DFT results

With r²SCAN, we obtain for the V(Y)⁰ defect in YCoC2 in No. 38 (under yttrium-rich conditions) a formation energy of 4.92 eV.
With r²SCAN, we obtain for the TmAu2 (101) surface in No. 139 (Au termination above Tm) a vertical relaxation of surface gold (negative towards the centre of the slab) of -0.12 angstrom.